Calculated properties

the reaction O2* → 2 O* on Rh(211) precovered with 5.6 Cl per nm² (1.07 nm² cell) was studied in harmonic transition-state theory on rev-vdW-DF2 (remark: this method missed its lab check on clean surfaces' barriers; any barrier to entering the layer is left out; the saddle is mainly another motion than the bond's breaking), where its log10 of the unblocked reaction probability per gas-surface encounter at 300 °C (no blocking by the layer) equals 0.0. Within harmonic transition-state theory on rev-vdW-DF2, the reaction WOF4* → WF4* + O* on Si-terminated tetragonal WSi2(112) precovered with 18.5 W per nm² (1.24 nm² cell) (remark: this method missed its lab check on clean surfaces' barriers; the barrier may be too high, as the path starts above the reactants' lowest state; the surface itself rearranges; the layer is metastable; may be too fast, as any rise to the separated fragments isn't counted; further bonds break past the saddle) is found to have a log10 of the reactive sticking probability at 300 °C of 0.0. the reaction Ir(hfac)(CO)2* → Ir(hfac)(CO)* + CO* on Ir(211) precovered with 7.7 CO per nm² (1.82 nm² cell, hfac: hexafluoroacetylacetonate) was studied in harmonic transition-state theory on RPBE//rev-vdW-DF2 (remark: may be too fast, as any rise to the separated fragments isn't counted), where its log10 of the unblocked reaction probability per gas-surface encounter at 300 °C (no blocking by the layer) equals -34.0. Within harmonic transition-state theory on r2SCAN+rVV10//rev-vdW-DF2, the dissociation of adsorbed MoCl4 into adsorbed MoCl3 and Cl on Al-precovered Mo(110) (14.3 Al atoms per nm²) (lateral cell area: 1.12 nm²) (remark: the same calculation in rev-vdW-DF2 missed its lab check on clean surfaces' barriers; may be too fast, as any rise to the separated fragments isn't counted; further bonds break past the saddle) is found to have a log10 of the reactive sticking probability at 300 °C of 0.0. the reaction Ru(PhEt)(chd)* → Ru(cyclo[CH2CHCHCHCHCH])(PhEt)* + H* on Ru(0001) precovered with 7.5 CO per nm² (1.59 nm² cell, PhEt: ethylbenzene, chd: 1,3-cyclohexadiene) was studied in harmonic transition-state theory on optB88-vdW//rev-vdW-DF2 (remark: the same calculation in rev-vdW-DF2 missed its lab check on clean surfaces' barriers; any barrier to entering the layer is left out; may be too fast, as any rise to the separated fragments isn't counted), where its log10 of the unblocked reaction probability per gas-surface encounter at 300 °C (no blocking by the layer) equals 0.0. Within harmonic transition-state theory on rev-vdW-DF2, the reaction AlI3* → AlI2* + I* on Al-terminated θ-CuAl2(001) precovered with 2.2 dmap per nm² (1.83 nm² cell, dmap: 1-dimethylamino-2-propoxide) (remark: this method missed its lab check on clean surfaces' barriers; the surface itself rearranges; any barrier to entering the layer is left out; may be too fast, as any rise to the separated fragments isn't counted) is found to have a log10 of the unblocked reaction probability per gas-surface encounter at 300 °C (no blocking by the layer) of 0.0. Within harmonic transition-state theory on RPBE//rev-vdW-DF2, Ta(CH3)3Cl2* → Ta(CH3)3Cl* + Cl* on Al3Ta(110), Al-terminated, 3.6 CH3CH(CH2)CH3 nm⁻² precoverage (lateral cell area: 1.4 nm²) (remark: the barrier may be too high, as the path starts above the reactants' lowest state; the saddle has no imaginary mode on a rigid slab; the layer rearranges into a higher form than its reference, and a lower one may exist; may be too fast, as any rise to the separated fragments isn't counted) is found to have a log10 of the unblocked reaction probability per gas-surface encounter at 300 °C (no blocking by the layer) of -22.4. Within harmonic transition-state theory on rev-vdW-DF2, the reaction Ru(EtCp)2* → Ru(cyclo[C(CHCH3)CHCHCHCH])(EtCp)* + H* on Al-terminated RuAl(100) precovered with 22.3 Ru per nm² (lateral cell area: 1.61 nm²) (remark: this method missed its lab check on clean surfaces' barriers; the search may have missed a lower arrangement of the layer; may be too fast, as any rise to the separated fragments isn't counted) is found to have a log10 of the reactive sticking probability at 300 °C of 0.0. Within harmonic transition-state theory on rev-vdW-DF2, RuO4* → RuO3* + O* over RuSi(110) in the CsCl structure type, Ru/Si-terminated, carrying 4.1 N(CH3)2/nm² (lateral cell area: 0.97 nm²) (remark: this method missed its lab check on clean surfaces' barriers; the surface itself rearranges; the layer rearranges into a higher form than its reference, and a lower one may exist; only an estimate, as no saddle converged; may be too fast, as any rise to the separated fragments isn't counted) is found to have a log10 of the unblocked reaction probability per gas-surface encounter at 300 °C (no blocking by the layer) of 0.0. Within harmonic transition-state theory on RPBE//rev-vdW-DF2, the decomposition of AlI3* to AlI2* + I* over Al/Ir-terminated IrAl(110) in the presence of coadsorbed PF3 (2.9 nm⁻²) (lateral cell area: 1.02 nm²) (remark: the saddle has no imaginary mode on a rigid slab; the layer rearranges into a higher form than its reference, and a lower one may exist; may be too fast, as any rise to the separated fragments isn't counted) is found to have a log10 of the unblocked reaction probability per gas-surface encounter at 300 °C (no blocking by the layer) of -0.9. Within harmonic transition-state theory on optB88-vdW//rev-vdW-DF2, the reaction Si2H6* → SiH3SiH2* + H* on Si-terminated PtSi(011) (axes b < a < c) precovered with 5.1 F per nm² (1.58 nm² cell) (remark: the same calculation in rev-vdW-DF2 missed its lab check on clean surfaces' barriers; any barrier to entering the layer is left out) is found to have a log10 of the unblocked reaction probability per gas-surface encounter at 300 °C (no blocking by the layer) of -3.3. the reaction Ti(N(CH3)2)2Cl2* → Ti(N(CH3)2)Cl2* + N(CH3)2* on Si-terminated C54-TiSi2(111) precovered with 5.1 I per nm² (lateral cell area: 1.36 nm²) was studied in harmonic transition-state theory on rev-vdW-DF2 (remark: this method missed its lab check on clean surfaces' barriers; the surface itself rearranges; any barrier to entering the layer is left out; only an estimate, as no saddle converged; may be too fast, as any rise to the separated fragments isn't counted), where its log10 of the unblocked reaction probability per gas-surface encounter at 300 °C (no blocking by the layer) equals -9.5. Within harmonic transition-state theory on r2SCAN+rVV10//rev-vdW-DF2, MoF6* → MoF5* + F* on Mo3Si(110), Si-terminated, 5.9 CH3 nm⁻² precoverage (lateral cell area: 1.35 nm²) (remark: the same calculation in rev-vdW-DF2 missed its lab check on clean surfaces' barriers; the layer rearranges into a higher form than its reference, and a lower one may exist; any barrier to entering the layer is left out; DFT didn't follow the whole path; may be too fast, as any rise to the separated fragments isn't counted) is found to have a log10 of the unblocked reaction probability per gas-surface encounter at 300 °C (no blocking by the layer) of 0.0. Si2Cl6(ads) → SiCl2SiCl3(ads) + Cl(ads) on Si-terminated CoSi2(111) at an Cl precoverage of 8.1 nm⁻² (lateral cell area: 1.12 nm²) was studied in harmonic transition-state theory on optB88-vdW//rev-vdW-DF2 (remark: the same calculation in rev-vdW-DF2 missed its lab check on clean surfaces' barriers; the saddle has no imaginary mode on a rigid slab; the surface itself rearranges; the layer rearranges into a higher form than its reference, and a lower one may exist; the saddle is mainly another motion than the bond's breaking; may be too fast, as any rise to the separated fragments isn't counted), where its log10 of the unblocked reaction probability per gas-surface encounter at 300 °C (no blocking by the layer) equals -33.6. the reaction Si3H8* → SiH3SiH2* + SiH3* on Si-terminated IrSi(011) (axes b < a < c) precovered with 5.1 F per nm² (lateral cell area: 1.57 nm²) was studied in harmonic transition-state theory on rev-vdW-DF2 (remark: this method missed its lab check on clean surfaces' barriers; the surface itself rearranges; any barrier to entering the layer is left out; only an estimate, as no saddle converged; further bonds break past the saddle), where its log10 of the unblocked reaction probability per gas-surface encounter at 300 °C (no blocking by the layer) equals -0.6. Within harmonic transition-state theory on RPBE//rev-vdW-DF2, the reaction Si2Cl6* → 2 SiCl3* on Co/Si-terminated CoSi(100) precovered with 1.9 (EtCp) per nm² (1.56 nm² cell) (remark: the barrier may be far too high, as the top wasn't joined to the reactant; no saddle, as the path falls straight to the products; may be too fast, as any rise to the separated fragments isn't counted) is found to have a log10 of the unblocked reaction probability per gas-surface encounter at 300 °C (no blocking by the layer) of -26.2. the reaction NiCp2* → Ni(cyclo[CCHCHCHCH])(Cp)* + H* on Ni/Si-terminated NiSi(111) precovered with 2.6 N(CH3)2 per nm² (lateral cell area: 1.54 nm²) was studied in harmonic transition-state theory on optB88-vdW//rev-vdW-DF2 (remark: the same calculation in rev-vdW-DF2 missed its lab check on clean surfaces' barriers; any barrier to entering the layer is left out; may be too fast, as any rise to the separated fragments isn't counted), where its log10 of the unblocked reaction probability per gas-surface encounter at 300 °C (no blocking by the layer) equals -0.1. Within harmonic transition-state theory on rev-vdW-DF2, the surface reaction Si2H6_ad → SiH3SiH2_ad + H_ad on Si-terminated TaSi2(10-12) in the presence of 9.2 coadsorbed Cl per nm² (lateral cell area: 1.53 nm²) (remark: this method missed its lab check on clean surfaces' barriers; the layer has a lower arrangement that the search missed; the surface itself rearranges; counts from the reactant's rearranged layer; the top may be too high, as its layer is in a higher form than the reactant's; may include a further rebuilding of the surface; the layer is metastable; no saddle was found on the path) is found to have a log10 of the unblocked reaction probability per gas-surface encounter at 300 °C (no blocking by the layer) of -16.0. the reaction AlCpI2* → AlCpI* + I* on Al-terminated NiAl(100) was studied in harmonic transition-state theory on optB88-vdW//rev-vdW-DF2 (remark: the same calculation in rev-vdW-DF2 missed its lab check on barriers), where its log10 of the reactive sticking probability at 300 °C equals 0.0. the reaction NiCp(NO)* → Ni(cyclo[CCHCHCHCH])(NO)* + H* on Si-terminated NiSi2(111) precovered with 5.2 I per nm² (1.15 nm² cell) was studied in harmonic transition-state theory on rev-vdW-DF2 (remark: this method missed its lab check on clean surfaces' barriers; may be too fast, as any rise to the separated fragments isn't counted), where its log10 of the unblocked reaction probability per gas-surface encounter at 300 °C (no blocking by the layer) equals -8.0. the reaction Sc(Me-amd)Cp2* → Sc(Me-amd)(Cp)* + (Cp)* on Al/Sc-terminated Al3Sc(111) precovered with 3.4 C2H5 per nm² (2.03 nm² cell, Me-amd: N,N'-dimethylacetamidinate) was studied in harmonic transition-state theory on rev-vdW-DF2 (remark: this method missed its lab check on clean surfaces' barriers; any barrier to entering the layer is left out; may be too fast, as any rise to the separated fragments isn't counted), where its log10 of the unblocked reaction probability per gas-surface encounter at 300 °C (no blocking by the layer) equals -10.5. Within harmonic transition-state theory on optB88-vdW//rev-vdW-DF2, the reaction TiCpCl3* → TiCpCl2* + Cl* on Al-terminated γ-TiAl(110) precovered with 7.3 CH3 per nm² (lateral cell area: 1.37 nm²) (remark: the same calculation in rev-vdW-DF2 missed its lab check on clean surfaces' barriers; the surface itself rearranges; counts from the reactant's rearranged layer; any barrier to entering the layer is left out; may be too fast, as any rise to the separated fragments isn't counted) is found to have a log10 of the unblocked reaction probability per gas-surface encounter at 300 °C (no blocking by the layer) of -5.8.